Calculations on CsTl4ClF4 (P-1, No. 2) with r2SCAN+rVV10 yield a theoretical density of 6.93 g cm⁻³ and a cohesive energy E_c of 3.39 eV/atom. With r2SCAN+rVV10, we obtain for NiZr2S4 (R-3m) a theoretical density of 4.28 g cm⁻³, a signed distance to the hull of all other phases (positive above) of 81 meV per atom, a cohesive energy E_c of 5.67 eV/atom and a DOS at E_F of 0.08 per eV per atom. With DFT (r2SCAN), we obtain for the Ba-Pd-Tl compound Ba5PdTl2 (Fmmm, No. 69) a formation enthalpy of -0.4 eV/atom. Calculations on the niobium molybdenum silicide NbMo2Si6 (I4/mmm, No. 139) (no spin) with DFT (r2SCAN) yield a theoretical band gap E_g of 0.0 eV. Calculations on the calcium rhodium arsenide CaRh2As2 (P3221, No. 154) with DFT (r2SCAN) yield an average volume per atom of 20 A^3/atom. Calculations on SmIn6Ge (Pmma) with DFT (r2SCAN) yield a formation enthalpy of -0.2 eV/atom. When MnFe2O4 (spinel, Fd-3m) is measured, the saturation moment per atom is 0.643 μB. With DFT (r2SCAN), we obtain for MnFe2O4 (Mn ferrite) (Cm, No. 8) a magnetic moment of 0.6 μB per atom. In experiments on NbBr4 (orthorhombic), the density is 4.65 g/cm³. Calculations on NbBr4 (niobium tetrabromide) (Cmce, No. 64) with r2SCAN+rVV10 yield a theoretical density of 4.83 g cm⁻³, a signed distance to the hull of all other phases (positive above) of 30 meV per atom and a cohesive energy E_c of 3.57 eV/atom.